Computed values

According to harmonic transition-state theory on rev-vdW-DF2, H₂* → 2 H* on C₂H₅-precovered Ru(0001) (5.9 C₂H₅/nm²) (simulation cell of 1.02 nm² in the surface plane) (remark: this method missed its lab check on clean surfaces' barriers; a stray imaginary mode, so a lower structure may lie near; an adsorbed state may be short-lived; getting through the layer probably has a higher barrier; no saddle, as the path falls straight to the products) has a log10(k1/s⁻¹), forward step, T = 200 °C of 11.6, a log10(k1/s⁻¹), forward step, T = 300 °C of 11.4 and a log10(k1/s⁻¹), forward step, T = 400 °C of 11.2.
According to harmonic transition-state theory on RPBE//rev-vdW-DF2, the bond-breaking step MoOCl₄* → MoCl₄* + O* on hydrogen-precovered molybdenum (321), 10.8 H nm⁻² (simulation cell of 1.11 nm² in the surface plane) (remark: it may split as it lands; the barrier may be too high, as the path starts above the reactants' lowest state; the layer rearranges into a higher form than its reference, and a lower one may exist; may be too fast, as any rise to the separated fragments isn't counted; further bonds break past the saddle) has a log10(k1/s⁻¹), forward step, T = 200 °C of 9.1, a log10(k1/s⁻¹), forward step, T = 300 °C of 9.8 and a log10(k1/s⁻¹), forward step, T = 400 °C of 10.2.